We ran r²SCAN on BaAu4Al4 (P42/nmc) and found that its ΔEf is -0.58 eV/atom.

When Ta2Nb8Rh (C2/m) is calculated with r²SCAN, the electronic density of states N(EF) with SO coupling is 0.96 per eV per atom and the binding energy per atom relative to free atoms (SOC included) is 6.57 eV/atom.